Compound, Theory, Remark, Result
single Mo adatom on Ge-substituted Cu(111) (Ge in 1/4 of the top layer), transition-state theory on r2SCAN+rVV10, "not checked against measurements; the added element's arrangement is assumed; only a scale, as the barrier is under 3 kT", site-to-site jump frequency per path along the easiest direction at 25 °C 1.4e+11 s⁻¹; site-to-site jump frequency per path along the easiest direction at 100 °C 2.4e+11 s⁻¹; site-to-site jump frequency per path along the easiest direction at 250 °C 4.5e+11 s⁻¹; site-to-site jump frequency per path along the easiest direction at 400 °C 6.3e+11 s⁻¹
isolated Mo adatom on Mo(110) with in-surface Ga at a concentration of 1/4 ML, transition-state theory on RPBE with r2SCAN+rVV10's prefactor, not checked against measurements; the added element's arrangement is assumed, site-to-site jump frequency per path along the easiest direction at 25 °C 2e-09 s⁻¹; site-to-site jump frequency per path along the easiest direction at 100 °C 3.5e-05 s⁻¹; site-to-site jump frequency per path along the easiest direction at 250 °C 2.5 s⁻¹; site-to-site jump frequency per path along the easiest direction at 400 °C 1200 s⁻¹
single Cu adatom on 1 ML pseudomorphic Re/Ru(0001), transition-state theory on RPBE with r2SCAN+rVV10's prefactor, not checked against measurements; the added element's arrangement is assumed, site-to-site jump frequency per path along the easiest direction at 25 °C 2e+10 s⁻¹; site-to-site jump frequency per path along the easiest direction at 100 °C 5.1e+10 s⁻¹